First-principles data

Gd<sub>6</sub>AsO<sub>8</sub> in Cm, far pair / r2SCAN / total spin magnetic moment of the cell 84 μB / highest spin magnetic moment among all atomic sites 6.921 μB
Sc-Ru-Ni compound Sc<sub>2</sub>RuNi in P4/mmm, (110) slab, 9.0 Å film / LDA (remark: doubtful: it includes the strain energy of another functional's geometry) / surface energy 2.17 J/m²
Fe-Ni-Al compound Fe<sub>4</sub>NiAl<sub>5</sub> in P4/mmm / EAM (force field) / bulk modulus B<sub>0</sub> 82 GPa
Mo<sub>2</sub>Ru<sub>3</sub>Si<sub>3</sub>Ge<sub>2</sub> in P2/m, neutral vacancy on the Ru sublattice (next to 2 Ge, 2 Mo, 4 Ru and 6 Si), 30-atom cell / vdW-DF-cx / mean density of states in a window of roughly ±0.4 eV centred on E<sub>F</sub> 0.585 states/eV per atom
Au-In-Sn compound Au<sub>7</sub>In<sub>6</sub>Sn<sub>2</sub> in R3, Ge on the Sn site (10-fold site), 1 in 4 / r2SCAN / substitution energy E<sub>sub</sub> 0.20 eV
Sc-Cu-Zn compound Sc<sub>3</sub>Cu<sub>7</sub>Zn<sub>2</sub> in C2/m, neutral vacancy on the Sc sublattice (16-fold site), 36-atom cell / r2SCAN / mean density of states in a window of roughly ±0.4 eV centred on E<sub>F</sub> 0.603 states/eV per atom
MoSSe in Pmma, atomically thin sheet, 2 layers / PBEsol+DMFT / largest screened d-shell local moment in the paramagnetic phase 0.032 μB / largest unscreened (instantaneous) d-shell local moment 1.738 μB
Fe-Co-Pt compound FeCo<sub>4</sub>Pt, (10-10)-oriented film, about 10 Å thick / PBEsol / mean density of states in a window of roughly ±0.2 eV centred on E<sub>F</sub> 0.915 states/eV per atom / spin polarization around the Fermi energy -61.67 % / highest spin magnetic moment among all atomic sites 2.704 μB